Simulation summary

MgCdZn4Se2Te4 (C222), +1.2% shear strain between [100] and [010]; PBEsol; strain-induced change in total energy 0.302 meV/atom; shear component of the stress tensor 0.289 GPa